A Si atom (in SiH; bonded to H, and to 4 Mo of the surface) of reacted SiH4 (split into SiH (on Mo) and 3 × H (on Mo)) on uncovered (110) face of molybdenum (0.89 nm⁻² coverage) was studied in RPBE ΔSCF on r2SCAN+rVV10 geometries (remark: its lab check passed, but had no case like this; other products may be lower), where its binding energy of the Si 2p3/2 photoemission line (zero at the Fermi level, calibrated using one measured line) equals 98.99 eV.